PET-MAD-S 1.6 (machine-learned potential) gives Na3CuI4 in R-3m a formation enthalpy of -1.2 eV per atom. Measurements on GaSb (F-43m) find a formation enthalpy of -41.8 kJ/mol (298 K). GGA-PBE predicts that GaSb in I-4m2 has a formation enthalpy of 0.0 eV per atom. DFT-LDA predicts that orthorhombic MgCuO₂ in Amm2, No. 38 (remark: doubtful: it includes the strain energy of another functional's geometry) has a formation enthalpy of -1.7 eV per atom. optB88-vdW gives WMoN$_2$ in Pmma (remark: doubtful: it includes the strain energy of another functional's geometry) a formation enthalpy of -0.7 eV per atom. PBE+U gives Rb$_2$Fe$_2$Ta$_4$O$_{13}$ in C2/m a formation enthalpy of -2.9 eV per atom. GGA-PBEsol gives Pb2ZrTiO6 in Imm2 a formation enthalpy of -2.5 eV per atom. MACE-MPA-0+D3(BJ) (machine-learned potential) predicts that B$_3$N$_2$P in Cm (remark: doubtful: it relaxed to a cell whose proportions differ from the given one's by over 8%) has a formation enthalpy of -0.6 eV per atom. PET-OMAD-S+D3(BJ) (machine-learned potential) gives Cd$_2$I$_3$Cl in R-3m a formation enthalpy of -0.9 eV per atom. GGA-PBE gives NaVO2 in C2/m (remark: doubtful: it includes the strain energy of another functional's geometry) a formation enthalpy of -2.0 eV per atom. GGA-PBEsol predicts that In4Ga4As7Sb in Amm2 has a formation enthalpy of -0.2 eV per atom. MACE-MPA-0 (machine-learned potential) predicts that BaSrZrSnO$_6$ in P4$_2$/m has a formation enthalpy of -2.9 eV per atom. In experiments on MnAs (P63/mmc), the formation enthalpy is -13.7 kcal/mol (298 K). DFT-LDA predicts that manganese arsenide in P6$_3$/mmc (started as wurtzite) (remark: not the ground state) has a formation enthalpy of 0.2 eV per atom. DFT-LDA gives MgSiN2 in P3m1 a formation enthalpy of -1.1 eV per atom. GGA-PBEsol gives PbCd$_4$S$_5$ in C2/m a formation enthalpy of -0.6 eV per atom. GGA-PBEsol predicts that NbMoCN in P3m1 (P3m1 order with 62% unlike pairs) (remark: doubtful: it includes the strain energy of another functional's geometry) has a formation enthalpy of -0.6 eV per atom. SevenNet-0 (machine-learned potential) gives ZrNiAl in P-62m a formation enthalpy of -0.7 eV per atom. GGA-PBEsol gives Tl$_3$SbTe$_3$ in R3m a formation enthalpy of -0.2 eV per atom. In the lab, MgSO4 (Cmcm) shows a formation enthalpy of -1284.9 kJ/mol (298 K). GGA-PBEsol predicts that alpha-magnesium sulfate has a formation enthalpy of -2.1 eV per atom. GGA-PBEsol gives AuLiTe$_4$ in P2/c (remark: doubtful: it includes the strain energy of another functional's geometry) a formation enthalpy of -0.2 eV per atom. PET-OMAD-S (machine-learned potential) gives NaSnP in P6$_3$mc a formation enthalpy of -0.3 eV per atom. PET-OMat-S (machine-learned potential) predicts that Ga$_2$Ta$_3$ in P4/mbm has a formation enthalpy of -0.3 eV per atom. r2SCAN+rVV10 predicts that Hf$_2$CS$_2$ in I4/mmm has a formation enthalpy of -1.1 eV per atom. r²SCAN predicts that CsCdI3 in Pm-3m has a formation enthalpy of -1.3 eV per atom. DFT-LDA predicts that Nb$_3$W$_3$Co$_6$Pt in Cm (remark: doubtful: it includes the strain energy of another functional's geometry) has a formation enthalpy of -0.2 eV per atom. r²SCAN predicts that Mn$_2$HgSn in Pmmm (remark: not the ground state; doubtful: it includes the strain energy of another functional's geometry) has a formation enthalpy of 0.1 eV per atom. DFT-LDA predicts that TlGaSeTe in Pm has a formation enthalpy of -0.4 eV per atom. PBE+SOC predicts that a nanosheet of CdGeCl$_6$ (remark: doubtful: it includes the strain energy of another functional's geometry) has a formation enthalpy of -0.9 eV per atom. PBE+U gives Ba$_3$V$_2$O$_5$F$_2$ in I4/mmm a formation enthalpy of -3.1 eV per atom. PW91 predicts that Ba$_2$ScTaO$_6$ in P4/mmm (remark: doubtful: it includes the strain energy of another functional's geometry) has a formation enthalpy of -3.3 eV per atom. DFT-LDA gives BiAsSTe$_2$ in R3m a formation enthalpy of -0.2 eV per atom. optB88-vdW gives MgY$_4$ScRh$_2$ in R-3m (remark: doubtful: it includes the strain energy of another functional's geometry) a formation enthalpy of -0.3 eV per atom. vdW-DF-cx predicts that WVSe$_4$ in P-6m2 (remark: doubtful: it includes the strain energy of another functional's geometry) has a formation enthalpy of -0.6 eV per atom.